(110)-oriented Ca5Zn3 surface [I4/mcm], outermost layer a half-occupied layer of Ca2Zn2, subsurface 2 Ca; r2SCAN; mean in-plane tensile surface stress 0.4 N/m
brannerite cadmium metavanadate, Cd_V; r2SCAN with HSE06 band edges; no. of unpaired e⁻ (charge +1) 0.00; no. of unpaired e⁻ (charge 0) 1; no. of unpaired e⁻ (charge -1) 0.00; no. of unpaired e⁻ (charge -3) 0.00
(010)-oriented Rb2Cu(H2P2O7)2·2H2O surface [P-1], outermost layer a half-occupied layer of O, subsurface H, from the bulk band edges; HSE06; conduction band minimum below the vacuum level 3.88 eV
Cr3C2 [Pnma], (101) surface, ending in C over Cr, Cr and CrC; r2SCAN; mean in-plane tensile surface stress 0.7 N/m
(001)-oriented Y3Pt2Si2 surface [Cmcm], outermost layer YPt, subsurface Y; r2SCAN; work function 3.59 eV
FeNb2O6 [Pbcn], Fe migration by the vacancy mechanism, charge: 2, path: the easiest; r2SCAN+U on a learned potential's paths; diffusion energy barrier 1.35 eV
Mg5CdS6 [C2/m], Al on Mg's site, site 2a at 0 0 0; r2SCAN with HSE06 band edges; (+1/0) charge transition level above the VBM 3.05 eV; donor ionization energy (+1/0) 0.02 eV
sodalite-type Mg4P6N12S, neutral V_Mg, Mg-rich; r2SCAN; defect formation energy without geometry optimisation 8.33 eV